Calculated properties

## C atom occupying a grain-boundary interstice in hcp Ru, asymmetric 70° boundary, (10 -6 -4 1)/(8 -6 -2 -9), site ranked 29 of 94 from the most stable by a learned potential, 0.99 solute atoms per nm²
LAK + Landauer transport results
remark: the same calculation in r2SCAN missed its lab check on pure metals' clean boundaries
RA_doped − RA_clean: 0.098 fΩ m²
RA: 0.863 fΩ m²
mean electron reflectivity seen from the (10 -6 -4 1) grain: 55.0 %
mean electron reflectivity seen from the (8 -6 -2 -9) grain: 60.4 %
G/A (Landauer): 0.6684 ×10¹⁵ S/m²

## a free-standing (100) film of 8 cation layers cut from anatase (I41/amd) TiO2, 2×1 cell, with 2 H2O taken up on each face per 72 Å² cell
r2SCAN+rVV10 results
remark: not checked against measurements
CN_eff (cation layer 1 from the surface, two-face average): 5.0
CN_eff (cation layer 2 from the surface, two-face average): 5.8
CN_eff (cation layer 3 from the surface, two-face average): 5.9
CN_eff (cation layer 4 from the surface, two-face average): 5.9

## khatyrkite (copper dialuminide), Cu on the Al site (Cu_{Al})
DFT (PBEsol) results
remark: not checked against measurements
ΔE_f at a hydrostatic volume change ΔV/V_0 = -1.5%: -48 meV
ΔE_f at a hydrostatic volume change ΔV/V_0 = +1.5%: 45 meV
formation energy relative to the unstrained crystal at -2% biaxial strain in the (001) plane: -36 meV
formation energy relative to the unstrained crystal at +2% biaxial strain in the (001) plane: -14 meV
ΔE_f at -1% strain under uniaxial stress along [100]: -4 meV
ΔE_f at +1% strain under uniaxial stress along [100]: -1 meV

## adsorbate-free W (110) facet, C atom (bonded to 2 H, O and C) of intact adsorbed EtOH, coverage 0.88 per nm²
r2SCAN+rVV10 results
internuclear distance of the carbon-hydrogen bond: 1.09 Å
internuclear distance of the carbon-oxygen bond: 1.46 Å
bonded C–C distance: 1.51 Å
Δz above the uppermost heavy atom of the adsorbate-free surface: 3.4 Å